crystal; symmetry; system; theory; remark; result
gas-phase dissociation SnMeI⁺ → SnMe⁺ + I; -; -; ωB97M-V//ωB97X-D3(BJ); not checked against measurements; energy change on dissociation at 0 K 1.16 eV
wurtzite AlN co-doped with Be (12.5% of cation sites) and Ti (12.5% of cation sites); -; 0 GPa, Al36Be6Ti6N48 quasirandom supercell, single configuration; HSE06; this method missed its lab check; calculated energy gap (counting any defect levels) 3.01 eV
pristine Ru(0001); -; "tricarbonyl(trimethylenemethane)ruthenium adsorbed on a full inhibitor layer of pivalic acid (bound by tBuCOOH → C5H9O2* + ½ H2; 3.8 per nm²), less one molecule per cell,, slab cell with a surface area of 1.57 nm²"; rev-vdW-DF2//r2SCAN+rVV10; "not checked against measurements; it binds more strongly between the inhibitors"; non-dissociative adsorption energy (negative if bound) -0.43 eV
InGaZnO4 in a low-density amorphous state at 5.24 g/cm³; -; "In atom (neighbours O at 1.99, 2.03, 2.07 and 2.11 Å; nearest metal Zn at 3.27 Å; 4.49 Å from the defect) at an O vacancy (charge +1; the missing O was bonded to 2 In, 1 Ga and 1 Zn; nearest metals Ga at 1.8 Å, Zn at 2.3 Å, In at 2.4 Å, In at 3.1 Å and Ga at 3.7 Å)"; r²SCAN; "not checked against measurements; a learned potential made the glass; this method's Ga and In couplings were 30 to 70% too small in two measured radicals; the isotropic part lacks core polarization; this form is never the stable one in HSE06"; "isotropic hyperfine parameter a for In-115 107 MHz; principal hyperfine parameter A_ii of ¹¹⁵In (smallest in magnitude) 106 MHz; ¹¹⁵In hyperfine coupling tensor principal component (intermediate in magnitude) 106 MHz; ¹¹⁵In A-tensor principal value (largest by absolute value) 110 MHz"
gas-phase dissociative electron attachment e⁻ + AlMe2(NiPr2) → AlMe2 + NiPr2⁻; -; -; r2SCAN-D4//ωB97X-D3(BJ); not checked against measurements; 0 K thermochemical limit for the reaction 3.01 eV
3C-silicon carbide; F-43m, cubic; point defect Ir_Si, q = +1, defect density 1×10²⁰ cm⁻³, without phonon-carrier scattering; r2SCAN + T-matrix and Boltzmann transport; "this method missed its lab check on dopants that give free carriers; the defect's scattering is probably a little low"; lattice thermal conductivity at room temperature with defect scattering from force-constant changes only 368 W/m-K
orthorhombic iridium monosilicide; -; -; r2SCAN with spin–orbit coupling; "not checked against measurements; the lattice has imaginary phonons at 295 K in one or more functionals"; "Sharvin conductance per unit area through the (001) plane 0.304 ×10¹⁵ S/m²; Sharvin conductance per unit area through the (100) plane 0.187 ×10¹⁵ S/m²; Sharvin conductance per unit area through the (010) plane 0.680 ×10¹⁵ S/m²; Sharvin conductance per unit area through the (110) plane 0.592 ×10¹⁵ S/m²; Sharvin conductance per unit area through the (101) plane 0.242 ×10¹⁵ S/m²; Sharvin conductance per unit area through the (011) plane 0.629 ×10¹⁵ S/m²"
one Co atom on free-standing nanoporous graphene with a pore made by removing one carbon hexagon, its 6 rim atoms replaced by O; -; -; r2SCAN+rVV10; this method missed its lab check; "depth of the deepest binding site below the free-atom energy (positive if bound) 1.25 eV; ΔE_TS for atom permeation, referenced to the gas-phase atom -0.06 eV; energy of the Co atom at its global minimum site, bulk Co as reference 3.65 eV; saddle-point energy for Co permeation through the sheet, relative to bulk Co 4.84 eV; energy of the most strongly bound site measured from the adatom state on the pristine sheet -0.43 eV; E_TS for penetration vs. adatom on the pristine sheet 0.77 eV"
SiO2 (amorphous); -; one Kr atom, TS geometry at one supercell's bottleneck, ringed by 7 Si and 7 O atoms and centred 2.19 Å from the nearest atom of the empty host, with a closest Kr–O contact of 2.63 Å; r2SCAN+rVV10; a learned potential made the glass; "harmonic vibrational frequency of the guest's highest mode with the glass atoms frozen 190 1/cm; 2nd highest harmonic eigenfrequency of the guest with the glass immobilised 140 1/cm"
reaction SiN(C(CH3)(NCH(CH3)2))(CH(CH3)2)* → iPr-amd* + Si* on Ni-terminated δ-Ni2Si(100) (axes b < a < c); -; iPr-amd: N,N'-diisopropylacetamidinate; harmonic transition-state theory on RPBE//rev-vdW-DF2; the surface itself rearranges; "log10 of the forward rate constant in s⁻¹ at 200 °C -1.7; log10 of the forward rate constant in s⁻¹ at 300 °C 0.8; log10 of the forward rate constant in s⁻¹ at 400 °C 2.5; lg(k_rev/s⁻¹) at 300 °C, site-normalised, unit coverages 5.5"
Si(100)-(2×1), with one OH and one H on each dimer, and every OH on the same side of the row; -; reaction O-H* + InMe3 → O-InMe2* + CH4 (first ligand exchange), 1.18 nm² cell; RPBE//r2SCAN+rVV10; r2SCAN+rVV10 missed its lab check on barriers; "energy barrier relative to the adsorbed reactants 0.39 eV; transition-state energy relative to the separated reactants 0.58 eV; reverse barrier from the adsorbed products 1.69 eV; overall ΔE‡ including the desorption step (greatest rise from any state to any that follows it) 0.58 eV"
gaseous GaCl2(dmp); -; name: dichloro(3-dimethylaminopropyl)gallium; PBE0-D3(BJ)//ωB97X-D3(BJ); not checked against measurements; "vertical ionization potential 9.21 eV; adiabatic IE 8.38 eV; electron affinity (adiabatic, anion rearranged) 0.16 eV; vertical detachment energy (VDE) of the structurally rearranged anion 2.32 eV"
S substituting for W at the coincidence interface of tetragonal WSi2(110) with Si-terminated 3C-SiC(111); -; 0.71 nm² of interface per solute atom, surface cell ratio 4:9, relative rotation 0.2°, residual SiC strain -1.7% / -2.5%; r²SCAN; "not checked against measurements; an idealized interface, with no sites tried inside the SiC; includes a transfer of charge that parted faces wouldn't have"; solute energy on the SiC fracture surface minus that on a substitutional site in bulk WSi2 -6.94 eV
fluorinated (111) surface of cubic bixbyite In2O3, 3.4 F atoms/nm²; -; reaction In(CH3)2* + F* → In vacancy + InF(CH3)2(g) at a top In atom (originally bonded to 3 O and 3 F), A = 1.78 nm² per surface cell; rev-vdW-DF2//r2SCAN+rVV10; "not checked against measurements; a state may be metastable"; ΔE_des of the etch product 2.06 eV
Hf(NMe2)4 adsorbed on bare β-Si3N4(0001); -; 0.67 intact molecules per nm²; RPA@PBEsol//r2SCAN+rVV10; "not checked against measurements; partly dissociated, with a bond stretched by over 18%; the surface is metastable, as it has a lower form"; ΔE_ads (negative means binding) -8.55 eV
T-phase (P42/nmc) HfO2 (112) film with 3 layers of metal ions and vacuum on both sides; -; clean slab with symmetry constraints, indexed to a 3.6 × 3.6 × 5.2 Å bulk cell; one-shot HSE06 on r2SCAN+rVV10 orbitals and geometries; "not checked against measurements; keeps its phase only while its symmetry is held; the k-mesh can miss a band edge"; "ionization energy averaged over both surfaces 6.74 eV; mean of the top- and bottom-surface EAs 1.76 eV; calculated energy gap (counting any surface states) 4.98 eV"
the intermediate in the aqueous cleavage of the Ge-H bond of GeH(GeH3)2-H (a cluster model of germanium) by OH⁻; -; "no further explicit waters, etchant at 1 mol/L, direct path with no adduct; at this point: with the bond broken and a new group on the center"; ωB97M-V/SMD//B3LYP-D4; -; "central Ge atomic charge (IAO) 0.58 e; IAO partial charge of the leaving hydrogen atom -0.74 e; WBI(Ge–O, new bond) 0.78"
β-gallium oxide; -; (Sn_Ga + V_O) complex, ground-state structure at each charge state q; HSE06; not checked against measurements; "lowest principal elastic dipole moment at charge +1 and E_F = E_v (positive sign: defect expands the lattice) 0.2 eV; middle of the three eigenvalues of the elastic dipole P, charge state q = +1, Fermi level pinned at the VBM, P > 0 for expansion 1.4 eV; P_max(q = +1, E_F = E_VBM), largest eigenvalue of the elastic dipole tensor (positive = expansion) 6.0 eV"
O dangling bond (back-bonded to two Al atoms) with added H near the amorphous Al2O3/monolayer MoS2 interface; -; 2.0 angstroms inside the Al2O3 (amorphous) from interface 2; r2SCAN+rVV10; "one site in one model; this method missed its lab check"; "bond length O-H (q = 0) 0.964 Å; harmonic-approximation O-H stretch wavenumber ν̃ at q = 0 3777 1/cm; O-H stretch wavenumber with anharmonic correction, charge 0 3603 1/cm; harmonic ν(O-D) at q = 0 2750 1/cm; anharmonic O-D LVM wavenumber, q = 0 2657 1/cm"
Mo(CH3)F5* + H* → MoF5* + CH4* step on the (110) surface of Mo; -; -; harmonic transition-state theory on optB88-vdW//rev-vdW-DF2; "the same calculation in rev-vdW-DF2 missed its lab check on barriers; only an estimate, as no saddle converged; a reactant or product has no intact minimum"; lg(k_rev/s⁻¹) at 300 °C, site-normalised, unit coverages -3.9
a regular Si-N bond near the interface of Si3N4 on the polar faces of GaN; -; 1.1 Å into the amorphous Si3N4 from interface 2, the N face, (000-1), of GaN against Si3N4, total charge 0, reaction: Si-N + HF → Si-F + H-N; r²SCAN; "one path at one site in one model; the bonds that change differ from those named; may include a change elsewhere in the stack; not checked against measurements"; "barrier for the forward reaction 2.92 eV; reverse activation energy 3.24 eV; reaction energy, ΔE -0.32 eV"
reaction of adsorbed SiF with adsorbed H to form adsorbed HF and adsorbed Si on tungsten (110); -; -; rev-vdW-DF2; a lower path, on which other bonds change too, may exist; "transition-state F–Si bond length for the bond being broken 2.00 Å; F···H distance in the TS geometry (bond making) 1.16 Å; TS imaginary mode frequency with a frozen slab (absolute value) 983 1/cm; Q_ads^TS (Bader, net) -0.30 e; ZPE correction to the forward barrier -0.10 eV"
the reaction 10 Al3Ti(s) + Ti(N(CH3)2)3Cp(g) → 3 AlN(s) + 11 TiC(s) + 27 Al(s) + 23/2 H2(g); -; -; rev-vdW-DF2; this method missed its lab check, putting depositions too far uphill; "ΔE_elec of reaction -9.71 eV; free energy change of the reaction at 200 °C, 1 bar of each gas -18.32 eV; free energy change of the reaction at 300 °C, 1 bar of each gas -19.54 eV; free energy change of the reaction at 400 °C, 1 bar of each gas -20.78 eV"
zirconium disilicide (ZrSi2); Cmcm, orthorhombic; hydrogen trapped by the silicon vacancy, lowest-energy Si site, H coordinated by 2 Zr and 2 Si; r²SCAN; -; "lowest of the three local vibrational mode energies of H (host atoms fixed) 49 meV; H vibrational energy ħω (middle of three modes, frozen host lattice) 110 meV; highest vibrational mode energy ħω of H (host atoms fixed) 143 meV"
coherent epitaxial Zn film on V(110); -; -; r2SCAN+rVV10; -; "lower principal misfit strain (positive if stretched) (against its own hcp (0001)) -6.4 %; higher principal misfit strain (positive if stretched) (against its own hcp (0001)) 14.7 %; lattice mismatch strain of the film against bcc (110) at the same volume per atom (positive if the film is stretched) -2.5 %"
gallium zinc oxide (amorphous, 1 Ga per 1 Zn); -; "Zn atom (neighbours O at 1.97, 1.98 and 2.06 Å; H at 1.65 Å; nearest metal Ga at 2.93 Å; 1.65 Å from the defect) at interstitial H (charge -1; as H on metal; nearest metals Zn at 1.7 Å, Zn at 1.9 Å, Ga at 2.4 Å, Ga at 3.2 Å and Zn at 3.3 Å)"; r²SCAN; "not checked against measurements; a learned potential made the glass; usually not the lowest form at this charge; without the cell's charged background, about 0.2 eV higher per unit of positive charge; with the core hole its sign may differ"; "initial-state contribution to the Zn 1s binding energy shift from the average over Zn atoms in the defect-free film 0.46 eV; initial-state Zn 1s core-level binding energy shift relative to the same atom in the defect-free structure 0.30 eV"
amorphous fluorinated silicon oxide (SiOF) with 7 at.% fluorine (simulation cell Si36F8O68); -; reaction Si-F + NH3 → Si-NH2 + HF of one molecule with one Si-F bond, local environment of one 1.58 Å bond selected for low product-state energy: target Si linked to 1 F and 3 O, outgoing F to 1 Si; r2SCAN on r2SCAN+rVV10 geometries; "barely checked against measurements; the glass is a bond-switching model; probably about 0.2 eV too low, to judge by coupled cluster on molecules"; "ΔE‡ (relative to the separated gas molecule and glass) 0.87 eV; barrier height from the molecule's lowest-energy configuration adjacent to the bond 0.97 eV"
N at the Σ13 (510)[001] symmetric tilt grain boundary in fcc Cu; -; one solute atom per 0.98 nm²; r²SCAN; only its sign was checked against measurements; "Rice-Wang strengthening energy per solute atom (positive = strengthening, negative = embrittling), solute in its most stable site on either fracture surface -0.54 eV; solute-induced change in work of separation, with the solute at its most stable site on either fracture surface -0.09 J/m²"
reaction 8 Al(CH3CH(CH2)CH3)3(g) + TaI5(g) → Al3Ta(s) + 5 Al(CH3CH(CH2)CH3)2I(g) + 14 CH3C(CH2)CH3(g) + 7 H2(g); -; -; ωB97M(2) with measured sublimation enthalpies and rev-vdW-DF2's formation energy of the solid; the same calculation in ωB97M-V missed its lab check; enthalpy of reaction at 298 K 5.88 eV
elementary step AlCl3I* → AlCl3* + I* on the Al-terminated (110) surface of γ-TiAl; -; -; rev-vdW-DF2; -; "transition-state Al–I bond length for the bond being broken 2.77 Å; TS imaginary mode frequency with a frozen slab (absolute value) 69 1/cm; Q_ads^TS (Bader, net) -1.18 e; ZPE correction to the forward barrier -0.01 eV"
gas-phase reaction Ru(cymene) + Si(NH2)4 → RuH(NHSi(NH2)3)(cymene); -; "second reactant: a molecular model of an amino group; surface modeled: silicon nitride; cymene: p-cymene"; ωB97X-D3(BJ); -; "R_H–N (reacting bond in reactant 2) 1.01 Å; Mayer bond order of the reacting H-N bond in the second reactant 0.95"
aqueous GeF3-SnH3 + F⁻ reaction (Ge–Sn cleavage, GeSn cluster model); -; 3 extra explicit H2O, [etchant] = 1 M, associative pathway; r2SCAN-D4/SMD//B3LYP-D4; this method missed its lab check; "ΔG(separated reactants → reactant complex) at 25 °C 35.6 kJ/mol; Gibbs free energy at 25 °C of adduct intermediate Int1 referenced to the infinitely separated reactants -6.7 kJ/mol; G(TS2) − ΣG(isolated reactants) for the Ge–O bond-forming step at 25 °C 6.4 kJ/mol; Gibbs free energy change from the separated reactants to the second intermediate, an adduct, at 25 °C 0.3 kJ/mol; Gibbs free energy change from the isolated reactants to transition state 3 (germanium–tin bond scission) at 25 °C 86.0 kJ/mol; free energy of the third intermediate, with the bond cleaved and a new group attached to the centre, with respect to the isolated reactants at 25 °C 74.7 kJ/mol"